First-principles data

compound & symmetry & system & method & result \\
\hline
MnMgSe2 & P-4m2, no. 115 & P = 3 GPa & GGA-PBEsol & a 4.105 Å; lattice parameter c 5.698 Å; volumetric mass density 4.101 g/cm^3; average distance from each atom to its closest neighbor 2.486 Å; minimum first-shell distance around Mg 2.524 Å; longest Mg–neighbour distance in the first coordination sphere 2.524 Å \\
ZnAl2S4 & P-3m1 & - & rev-vdW-DF2 & ΔEf -1.04 eV per atom \\
Cu6CaAs2 & P4/mmm, no. 123 & - & r²SCAN & V/N 15.3 Å³ per atom \\
Cd3S2Se & C2/c & - & PET-OMAD-S (machine-learned potential) & V/N 20.6 Å³ per atom \\
Hf3Te4 & C2/m & at 4.5 GPa & GGA-PBEsol & V/N 24.1 Å³ per atom \\
PtCo4Nb & F-43m, no. 216 & - & GGA-PBEsol & magnetic moment per atom 0.74 μB/atom \\
GaAl3P4S12Se4 & P1, no. 1 & - & SevenNet-0+D3(BJ) (machine-learned potential) & V/N 22.1 Å³ per atom \\
TiNiAl6 & C2 & -1.6% uniaxial strain along [100] & r2SCAN+rVV10 & density of states within about 0.4 eV of the Fermi energy 0.375 states/eV per atom; strain energy 2.047 meV/atom; uniaxial stress (+ tensile, − compressive) -2.893 GPa \\